First-principles data

formula; space group; functional; calculated gap between filled and empty levels [eV]
cubic NbCoCuIn; No. 216; DFT-PBEsol; 0.121